Calculated properties

## MnK₂I₅ in I4mm
SevenNet-l3i5 (machine-learned potential) results
formation energy: -1.04 eV per atom

## Sn₄Au₃Sr₂Ge in P4̄m2
PBEsol results
density of states within about 0.4 eV of the Fermi level: 0.338 states/eV per atom

## double perovskite strontium aluminum niobate, H at the O position (H_{O}), 1 in 24
r2SCAN results
calculated widest gap near the Fermi level: 3.508 eV
calculated gap between filled and empty levels: 0.000 eV

## Rh₃MgB in Pm3̄m
HSE06 results
Poisson's ratio (Hill average): 0.260

## ordered AgAlS₁.₅Te₀.₅ in C2
PBEsol results
elastic Debye temperature: 242.2 K

## Zn₆AuPd₂ in P6̄2m, (101̄0) facet, 19.1 Å film
PET-OMAD-S (machine-learned potential) results
surface energy: 1.31 J/m²

## Zr₅Ge₃ in Fmmm, Sb at the Ge position (Sb_{Ge}) (9-fold site), 1 in 12
HSE06 results
substitution energy: 0.45 eV

## indium(II) telluride in Fm3̄m, Sn at the In position (Sn_{In}), 1 in 16
MS-B86bl results
density of states within about 0.4 eV of the Fermi level: 0.439 states/eV per atom

## HfNi4Al3 in P4/mmm, neutral Al-on-Hf antisite, 32-atom cell
rev-vdW-DF2 results
density of states within about 0.4 eV of the Fermi level: 0.500 states/eV per atom

## Al₃FeSc₄ in P4/mmm, (110) facet, 9.1 Å film
HSE06 results
density of states within about 0.2 eV of the Fermi level: 0.357 states/eV per atom
spin polarisation near the Fermi level: 16.83 %
largest spin moment on one atom: 2.790 μB

## SnWNbS₆ in Cm, 2D form, 1 layer
PET-MAD-S 1.6 (machine-learned potential) results
remark: doubtful: it includes the strain energy of another functional's geometry
formation energy: -0.70 eV per atom

## GdTiO3 in Pnma, (100) surface, 8.4 Å film
r2SCAN results
magnetic moment: 1.60 μB per atom